Simulation summary

* MgGdAg (space group P-62m): DFT (PBEsol) (remark: not the ground state) formation enthalpy -0.3 eV atom⁻¹
* c-titanium disulfide: r²SCAN+D3(BJ) formation enthalpy -1.6 eV atom⁻¹ [observed: TiS2 (hexagonal, P-3m1): formation enthalpy -407.1 kJ/mol (298 K)]